DFT results

formula, case, method, remark, result
"freestanding HfO2 membrane with (100) faces and 6 cation layers, derived from the monoclinic P21/c polymorph", "2 N substituted for 3 O, 1× per 27 Å² surface cell on each side", r2SCAN+rVV10, not checked against measurements; the k-mesh can miss a band edge, bulk-referenced electron affinity (average of the two surfaces) 1.40 eV
polar o-phase (Pca21) ZrO2 (011) film with 8 layers of metal ions and vacuum on both sides, "polar axis [001], replacements of 3 O by 2 N, 1 per side per 38 Å² cell", one-shot HSE06 on r2SCAN+rVV10 orbitals and geometries, not checked against measurements; the k-mesh can miss a band edge, P+ surface electron affinity 2.06 eV
freestanding (201)-oriented antipolar Pbca Hf0.5Zr0.5O2 thin film with a thickness of 12 cation layers, "indexed with a = 10.0 Å, b = 5.2 Å, c = 5.1 Å, alternating Hf/Zr layers, no adsorbates", r2SCAN+rVV10, not checked against measurements; the k-mesh can miss a band edge, bulk-referenced electron affinity (average of the two surfaces) 1.85 eV
freestanding (100)-oriented cubic fluorite CeO2 (Fm-3m) film 6 cation layers thick, "in-plane cell optimized, areas taken as A0 (as cut), no surface passivation", HSE06 on r2SCAN+rVV10 geometries, not checked against measurements; the k-mesh can miss a band edge, bulk-referenced electron affinity (average of the two surfaces) 4.96 eV